When SrIrZn in Imma is calculated with r2SCAN, the resistivity times mean free path along worst axis is 21.4 ×10⁻¹⁶ Ω m².